- NaSbO2 in C2/c: DFT-r2SCAN shear modulus G 22 GPa, Young's modulus of elasticity 55 GPa
- Ba2Pr3Cu4 in Immm: r2SCAN+rVV10 shear modulus G 12 GPa, Young's modulus of elasticity 30 GPa
- Mg3MoO6 in R3: DFT-r2SCAN shear modulus G 79 GPa, Young's modulus of elasticity 202 GPa
- BeWO4 in I41/amd: r2SCAN+U shear modulus G 154 GPa, Young's modulus of elasticity 392 GPa
- CuAu3O6 in P1: DFT-r2SCAN shear modulus G 47 GPa, Young's modulus of elasticity 123 GPa
- CaGa2N2 in P-6m2: DFT-r2SCAN shear modulus G 96 GPa, Young's modulus of elasticity 232 GPa
- Sc3Al8Ge in Cmmm, spin-unpolarized: DFT-r2SCAN shear modulus G 60.1 GPa, Young's modulus of elasticity 148 GPa
- CrTiO2N in Cc: DFT-r2SCAN shear modulus G 111 GPa, Young's modulus of elasticity 286 GPa
- La3RuN5 in P4/ncc: r2SCAN+rVV10 shear modulus G 62 GPa, Young's modulus of elasticity 157 GPa
- Cs2Rb3KTa2O8 in R3: DFT-r2SCAN shear modulus G 9 GPa, Young's modulus of elasticity 22 GPa
- Zn3W3O8 in Cm: r2SCAN+U shear modulus G 71 GPa, Young's modulus of elasticity 190 GPa
- MgZn4InAlO8 in Pm: DFT-r2SCAN shear modulus G 54 GPa, Young's modulus of elasticity 146 GPa
- ZnAlP2N5 in Cm: DFT-r2SCAN shear modulus G 82 GPa, Young's modulus of elasticity 210 GPa
- PbPt2O4 in P-1: r2SCAN+rVV10 shear modulus G 60 GPa, Young's modulus of elasticity 153 GPa
- Te3Se in P3_121: r2SCAN+rVV10 shear modulus G 13 GPa, Young's modulus of elasticity 34 GPa
- AgSn2As3 in Cc: r2SCAN+rVV10 shear modulus G 23 GPa, Young's modulus of elasticity 60 GPa